Hg$_3$Se$_2$Te (#9), substitutional antimony on the tellurium site, 1 in 6 / HSE / calculated energy separation between the highest filled and lowest empty states: 0.000 eV
RuLaBa<sub>2</sub>O<sub>6</sub> (No. 148), neutral Ba vacancy (V<sub>Ba</sub>), periodic cell with 30 atoms / vdW-DF-cx (remark: not the ground state; doubtful: the moment doesn't fit the electron count, so bands are partly filled on this k-mesh) / calculated energy separation between the highest filled and lowest empty states: 0.000 eV
strontium nickel platinum oxide (Sr$_3$NiPtO$_6$) (#167), neutral missing strontium atom, 44-atom cell / HSE (remark: doubtful: the k-mesh, or the interpolation on it, may be too coarse) / calculated energy separation between the highest filled and lowest empty states: 0.136 eV
Ni2Mo3O8 (P63mc), H substituting for O (next to 2 Mo and 2 Ni), 1 in 16 / r²SCAN+rVV10 (remark: doubtful: the cells may differ in a second way, such as a distortion that only some of them made, so their differences needn't come from the stated change) / calculated energy separation between the highest filled and lowest empty states: 0.089 eV